Computed values

O3(ads) → O2(ads) + O(ads) on Ru(0001) at a Cl precoverage of 5.9 nm⁻² (slab area 1.02 × 10⁻¹⁴ cm² per cell) was studied in harmonic transition-state theory on RPBE//rev-vdW-DF2 (remark: no saddle, as the path falls straight to the products), where its log10 of the reverse reaction rate per site in s⁻¹ at unit coverages and 300 °C equals -9.1 and its common logarithm of the reaction probability per surface collision from the gas phase at 300 °C, layer blocking not included equals 0.0.
the dissociation SiH3CH3* → SiH2CH3* + H* on the mixed Ru/Si-terminated RuSi(110) surface (CsCl structure) precovered with 3.1 PF3 per nm² (slab area 0.97 × 10⁻¹⁴ cm² per cell) was studied in harmonic transition-state theory on RPBE//rev-vdW-DF2, where its log10 of the reverse reaction rate per site in s⁻¹ at unit coverages and 300 °C equals 9.8 and its common logarithm of the reaction probability per surface collision from the gas phase at 300 °C, layer blocking not included equals -3.6.
the reaction HCl* + O* → OH* + Cl* on Si/Ti-terminated Ti5Si3(0001) was studied in harmonic transition-state theory on rev-vdW-DF2 (remark: this method missed its lab check on barriers; the program warned about an electronic state), where its log10 of the reverse reaction rate per site in s⁻¹ at unit coverages and 300 °C equals 1.0.
Within harmonic transition-state theory on RPBE//rev-vdW-DF2, the reaction Al(C2H5)2(hfac)* → Al(C2H5)(hfac)* + C2H5* on Al/Cu-terminated θ-CuAl2(101) (hfac: hexafluoroacetylacetonate) (remark: an earlier saddle may be higher; further bonds break past the saddle) is found to have a log10 of the reverse reaction rate per site in s⁻¹ at unit coverages and 300 °C of 4.6 and a log10 γ at 300 °C, γ = reaction probability per gas-surface collision of -11.8.
the fragmentation of surface-bound Mo(NH2)(HI)I2 into surface-bound Mo(NH2)I2 and HI on the (001) face of beta-Mo2N terminated by molybdenum and nitrogen was studied in harmonic transition-state theory on rev-vdW-DF2 (remark: this method missed its lab check on barriers; the program warned about an electronic state), where its log10 of the reverse reaction rate per site in s⁻¹ at unit coverages and 300 °C equals 7.5.
Within harmonic transition-state theory on RPBE//rev-vdW-DF2, the reaction Al(CH3)3* → Al(CH3)2* + CH3* on Al-terminated Al3Ti(110) precovered with 3.6 CH3CH(CH3)O per nm² (1.4 nm² cell) (remark: the layer rearranges into a higher form than its reference, and a lower one may exist; an adsorbed state may be short-lived; the saddle has no imaginary mode on a rigid slab) is found to have a log10 of the reverse reaction rate per site in s⁻¹ at unit coverages and 300 °C of 2.0.
the reaction Si2H6* → 2 SiH3* on Ni/Si-terminated NiSi(111) precovered with 6.9 Cl per nm² (1.16 nm² cell) was studied in harmonic transition-state theory on RPBE//rev-vdW-DF2 (remark: the surface itself rearranges; the layer rearranges into a higher form than its reference, and a lower one may exist; only an estimate, as no saddle converged), where its log10 of the reverse reaction rate per site in s⁻¹ at unit coverages and 300 °C equals -2.4 and its common logarithm of the reaction probability per surface collision from the gas phase at 300 °C, layer blocking not included equals -24.6.
Si3H8* → SiH3SiH2* + SiH3* on Si-terminated TaSi2(10-12) with 7.9 CH3 nm⁻² preadsorbed (slab area 1.53 × 10⁻¹⁴ cm² per cell) was studied in harmonic transition-state theory on r2SCAN+rVV10//rev-vdW-DF2 (remark: the same calculation in rev-vdW-DF2 missed its lab check on clean surfaces' barriers; the surface itself rearranges; the layer rearranges into a higher form than its reference, and a lower one may exist; an adsorbed state may be short-lived; the layer has a lower arrangement that the search missed; counts from the reactant's rearranged layer; the top may be too high, as its layer is in a higher form than the reactant's; further bonds break past the saddle), where its log10 of the reverse reaction rate per site in s⁻¹ at unit coverages and 300 °C equals -6.2.
the bond scission of adsorbed SiBr2CH3 that gives SiBrCH3* and Br* on molybdenum (110) was studied in harmonic transition-state theory on rev-vdW-DF2 (remark: this method missed its lab check on barriers; further bonds break past the saddle), where its log10 of the reverse reaction rate per site in s⁻¹ at unit coverages and 300 °C equals -5.2.
SiH4* → SiH3* + H* on the Si-terminated MnP-type RhSi(011) surface (b < a < c setting) with 12.6 Si nm⁻² preadsorbed (slab area 1.58 × 10⁻¹⁴ cm² per cell) was studied in harmonic transition-state theory on RPBE//rev-vdW-DF2 (remark: the search may have missed a lower arrangement of the layer), where its log10 of the reverse reaction rate per site in s⁻¹ at unit coverages and 300 °C equals 2.1 and its log10 γ at 300 °C, γ = reaction probability per gas-surface collision equals -7.4.
the reaction Ni(CH2CHCH2)(Cp)* → Ni(cyclo[CCHCHCHCH])(CH2CHCH2)* + H* on Al/Ni-terminated NiAl(110) precovered with 0.6 Ni(Cp) per nm² (1.64 nm² cell) was studied in harmonic transition-state theory on RPBE//rev-vdW-DF2 (remark: an adsorbate's ring lies on the surface, and has nearly left its metal; DFT didn't follow the whole path), where its log10 of the reverse reaction rate per site in s⁻¹ at unit coverages and 300 °C equals 2.1.
SiH3Cl* → SiH3* + Cl* on I-precovered, Si-terminated NbSi2(10-12) (5.2 I/nm²) (slab area 1.53 × 10⁻¹⁴ cm² per cell) was studied in harmonic transition-state theory on RPBE//rev-vdW-DF2 (remark: the layer rearranges into a higher form than its reference, and a lower one may exist; an adsorbed state may be short-lived; the saddle has no imaginary mode on a rigid slab; the surface itself rearranges), where its log10 of the reverse reaction rate per site in s⁻¹ at unit coverages and 300 °C equals 1.7.
the Si2H6* → 2 SiH3* reaction on the silicon-terminated (111) surface of the C54 polymorph of TiSi2 carrying 1.7 C6H6 nm⁻² (slab area 1.82 × 10⁻¹⁴ cm² per cell) was studied in harmonic transition-state theory on rev-vdW-DF2 (remark: this method missed its lab check on clean surfaces' barriers; the saddle is mainly another motion than the bond's breaking; further bonds break past the saddle), where its log10 of the reverse reaction rate per site in s⁻¹ at unit coverages and 300 °C equals 9.3 and its common logarithm of the reaction probability per surface collision from the gas phase at 300 °C, layer blocking not included equals 0.0.
Within harmonic transition-state theory on RPBE//rev-vdW-DF2, the reaction AlH(CH3)2* → Al(CH3)2* + H* on Al-terminated γ-TiAl(110) precovered with 8.8 Cl per nm² (slab area 1.37 × 10⁻¹⁴ cm² per cell) (remark: the surface itself rearranges; the layer rearranges into a lower form than its reference; an adsorbed state may be short-lived; the layer has a lower arrangement that the search missed; counts from the reactant's rearranged layer; the top may be too high, as its layer is in a higher form than the reactant's; the search may have missed a lower arrangement of the layer; may include a further rebuilding of the surface; the layer is metastable) is found to have a log10 of the reverse reaction rate per site in s⁻¹ at unit coverages and 300 °C of 7.2.
Within harmonic transition-state theory on r2SCAN+rVV10//rev-vdW-DF2, dissociation of adsorbed Al(N(CH3)2)(ethylcyclopentadienyl) into adsorbed Al(N(CH3)2) and adsorbed ethylcyclopentadienyl on the Al/Ru-terminated (110) surface of RuAl (remark: the same calculation in rev-vdW-DF2 missed its lab check on barriers; the barrier may be far too high, as the top wasn't joined to the reactant; no saddle, as the path falls straight to the products; the slab's lower magnetic state isn't used) is found to have a log10 of the reverse reaction rate per site in s⁻¹ at unit coverages and 300 °C of 8.0.
Within harmonic transition-state theory on rev-vdW-DF2, the reaction Cu(hfac)(cod)* + O* → Cu(cyclo[CH2CH2CHCHCH2CHCHCH])(hfac)* + OH* on Cu(111) (cod: 1,5-cyclooctadiene, hfac: hexafluoroacetylacetonate) (remark: this method missed its lab check on barriers) is found to have a log10 of the reverse reaction rate per site in s⁻¹ at unit coverages and 300 °C of 6.8.